Calculated properties

According to HSE12s+SOC, La2Ni2Zn in Immm has a calculated bandgap of 0.00 eV. According to HSE06 hybrid DFT, a (010) film of RhCu5 (about 7 Å thick, with Ni for the outermost Cu) has a calculated bandgap of 0.00 eV. At the HSE06 hybrid DFT level, Pt6AlGa in I-42m shows a calculated bandgap of 0.00 eV. At the BEEF-vdW level, the TaCo3 (100) surface in I4/mmm (slab thickness = 7.2 Å) shows a calculated bandgap of 0.00 eV. According to HISS, SrLaAgSTe2 in Cmcm has a calculated bandgap of 1.81 eV. At the DFT (PBEsol) level, the (110) surface of Sr2MgZn in P4/mmm (8.2 Å film) shows a calculated bandgap of 0.00 eV. At the HSE06 hybrid DFT level, the MgLaNi2Si2 (11-20) surface in P-3m1 (slab thickness = 4.1 Å) shows a calculated bandgap of 0.00 eV. At the HSE06 hybrid DFT level, MgAuCu2 in I4/mmm shows a calculated bandgap of 0.00 eV. According to r²SCAN+rVV10, Al5P3Sb2 in Imm2 has a calculated bandgap of 0.99 eV. At the MS1 level, IrPt2AgO6 in R3 (remark: doubtful: the gap is so narrow that the bands may be crossed or inverted) shows a calculated bandgap of 0.05 eV. Measurements on ZnSe (F-43m) find a band gap of 2.58 eV (298 K). At the HSE06 hybrid DFT level, ZnSe in Fm-3m shows a calculated bandgap of 0.00 eV. At the HSE06 hybrid DFT level, Cs2H2SSe in P-1 shows a calculated bandgap of 3.91 eV. According to DFT (PBEsol), Sc3CuCd3Si2 in P-62m has a calculated bandgap of 0.00 eV. At the HISS level, the elpasolite Rb2NaCrF6 (110) surface (slab thickness = 8.9 Å) shows a calculated bandgap of 6.36 eV. At the HSE06 hybrid DFT level, In4Al2P3Sb2As in R3 shows a calculated bandgap of 0.46 eV. At the r²SCANh level, CsRbNa4Ag6P4 in P2/m shows a calculated bandgap of 1.18 eV.